Crystal & Space group & Case & Method & Computed band gap Eg [eV] \\
\hline
GaSc3N4 & #139 & (100)-oriented surface, film thickness 9.0 Å & PBE & 0.96 \\
α-Pt2Si & - & (100)-oriented surface, film thickness 9.9 Å & WC & 0.00 \\